Calculated properties

At the HSE06+D3 level, GaAl5In2Te4S4 (Cm) ((100) plane strained biaxially by +1.2%) shows a calculated band-gap energy of 0.83 eV.